formula & space group & theory & result \\
\hline
C8H14N2O2 & P-1, triclinic & r2SCAN+rVV10 & mean Bader charge (C) 0.36 e; mean Bader charge (H) 0.05 e; mean Bader charge (O) -0.91 e; mean Bader charge (N) -0.89 e \\
double perovskite DyBa2SbO6 & - & r²SCAN & mean Bader charge (Ba) 1.59 e; mean Bader charge (Dy) 2.17 e; mean Bader charge (Sb) 3.05 e; mean Bader charge (O) -1.40 e \\
Tl2LiBr3 & Pnma, orthorhombic & r2SCAN+rVV10 & mean Bader charge (Li) 0.89 e; mean Bader charge (Tl) 0.68 e; mean Bader charge (Br) -0.75 e \\
Sr3Pd8Pt & R-3m & r²SCAN & mean Bader charge (Sr) 1.38 e; mean Bader charge (Pd) -0.41 e; mean Bader charge (Pt) -0.86 e \\
Pt14WNb & P4/mmm, tetragonal & r²SCAN & mean Bader charge (Nb) 1.76 e; mean Bader charge (W) 1.48 e; mean Bader charge (Pt) -0.23 e \\
Ru2CaSb2 & I4/mmm, tetragonal & r²SCAN & mean Bader charge (Ca) 1.46 e; mean Bader charge (Ru) -0.59 e; mean Bader charge (Sb) -0.14 e \\
A15 V3Ge & Pm-3n, cubic & r²SCAN & mean Bader charge (V) 0.47 e; mean Bader charge (Ge) -1.41 e \\
Ba3Ca2Ge2N6 & C2/c & r²SCAN & mean Bader charge (Ba) 1.39 e; mean Bader charge (Ca) 1.47 e; mean Bader charge (Ge) 1.83 e; mean Bader charge (N) -1.80 e \\
Ga5Ag7Y & Imm2, orthorhombic & r²SCAN & mean Bader charge (Y) 1.71 e; mean Bader charge (Ag) -0.28 e; mean Bader charge (Ga) 0.05 e \\
Al21Pd8 & I4_1/a, tetragonal & r²SCAN & mean Bader charge (Pd) -3.55 e; mean Bader charge (Al) 1.35 e \\
Sn2HgI4 & R-3m, rhombohedral & r2SCAN+rVV10 & mean Bader charge (Hg) -0.01 e; mean Bader charge (Sn) 0.95 e; mean Bader charge (I) -0.47 e \\
AgCo2Y6 & Immm, orthorhombic & r²SCAN & mean Bader charge (Y) 1.08 e; mean Bader charge (Co) -2.10 e; mean Bader charge (Ag) -2.27 e \\